r2SCAN-D4/SMD//B3LYP-D4 predicts that aqueous Si–C bond cleavage in the low-k SiCOH model cluster Si(OH)F2–CH3 by H2O with the assistance of ethylenediamine (3 extra explicit H2O, [etchant] = 1 M, associative pathway) (remark: this method missed its lab check) has a Gibbs energy change ΔG for forming the prereaction complex from the separated reactants at 25 °C of -8.2 kJ mol⁻¹, a relative Gibbs free energy of TS1 (Si-O bond forming and 2 H transfers, 25 °C, separated reactants set to zero) of 29.6 kJ mol⁻¹, a relative Gibbs energy of the intermediate adduct (25 °C, separated reactants taken as zero) of -6.2 kJ mol⁻¹, a free energy of the second transition state (Si–C bond breaking and hydrogen transfer) relative to the isolated reactants at 25 °C of 122.3 kJ mol⁻¹ and a ΔG of the product complex vs. separated reactants (25 °C) of -99.7 kJ mol⁻¹. DD-RSH-CAM gives Ta on Zr's site in ZrSiO4 (I41/amd) (remark: spin-orbit coupling matters here, and is left out; less sure for a partly filled d or f shell; the carriers may be the host's own; a charge may not be stable; this method missed its lab check) an acceptor ionization energy (0/−) of 7.17 eV and a trap depth E_c − E_t (0/−) of 0.83 eV.